DFT results

At the r2SCAN+SOC level, ScRh2Pt2In3 [Cm] (remark: doubtful: it includes the strain energy of another functional's geometry) shows an enthalpy of mixing ΔH_mix from the R-3m end members ScRh4In3 and ScPt4In3 of -0.194 meV per atom.